r²SCAN predicts that Ti2FeNi (Fm-3m) has a magnetovolume expansion of 2.64 % and a ΣM of 0.51 %.

r²SCAN predicts that MnFe (P4/mmm) has a magnetovolume expansion of 28.35 % and a ΣM of 5.26 %.

r²SCAN predicts that Ni4H (Pm-3m) has a magnetovolume expansion of 1.03 % and a ΣM of 0.20 %.